Calculated properties

- Cl1 Mg1 S2 Sb1 (#12): r2SCAN+U, scaled to measurement r2SCAN+U-derived photon energy of Mn(II) emission 1.91 eV
- S1 Sb1 (011) surface (#14): r2SCAN+rVV10 surface energy per unit area 0.2 J/m^2
- I6 Rb4 Sr1 (112̄0) surface (#167): r2SCAN+rVV10 surface energy per unit area 0.2 J/m^2
- K4BaTa6Si4O26 (Amm2), Al on Si's site: r2SCAN, against HSE06's band edges acceptor charge transition level referenced to the VBM 0.90 eV, deepest defect level measured from the nearest band edge 0.90 eV
- K4ZrO4 (P-1), interstitial H: r2SCAN+rVV10, against HSE06's band edges donor CTL below the CB minimum 1.23 eV, acceptor charge transition level referenced to the VBM 3.26 eV, deepest defect level measured from the nearest band edge 1.23 eV
- O1 Sc4 (041) surface (#64): r2SCAN meta-GGA molecular NH₃ adsorption energy (DFT, r2SCAN) -1.00 eV
- Nb1 W7 (201) surface (#123): r2SCAN meta-GGA surface energy per unit area 3.7 J/m^2
- Mo3 O10 Rb2 (#15): DD-r2SCANH with spin-orbit coupling computed band gap Eg 7.0 eV
- Al3 B1 C3 (#194): r2SCAN+rVV10 total magnetic moment per atom 0.0 μB per atom
- B1 Ba1 Pd4 (001) surface (#62): r2SCAN meta-GGA surface energy per unit area 0.9 J/m^2
- Ga4Te5S (Pmm2): HSE06 hybrid DFT computed minimum direct energy gap 1.20 eV, computed electronic band gap Eg with SOC included 0.99 eV
- Ag8 La7 O16 Y1 (#166): B3LYP atomic volume 20 Å3/atom
- Ba6 Ga2 O1 (010) surface (#14): r2SCAN meta-GGA work function 2.1 eV
- Ir1 Mn1 Nd1 Si2 (#119): r2SCAN meta-GGA shear modulus μ 91 GPa, modulus of elasticity 224 GPa
- Ca2 Ga2 O5 (#46): r2SCAN meta-GGA total magnetic moment per atom 0.0 μB per atom
- B1 HoSb, non-spin-polarized: r2SCAN+rVV10 ΔEf -1.4 eV per atom